We ran PBEsol ΔSCF on r²SCAN+rVV10 geometries on a surface Cu atom (bonded to 9 Cu, and to Al of the adsorbate; 0.1 Å below the adsorbate-free surface's top heavy atom) beside intact adsorbed AlF3 on bare Cu(111) (coverage 1.14 per nm²) (remark: its lab check passed, but had no case like this) and found that its Cu 2p3/2 binding energy (referenced to the Fermi level, calibrated to one measured line) is 932.90 eV and its Cu 2p3/2 binding energy shift relative to the substrate peak is 0.09 eV.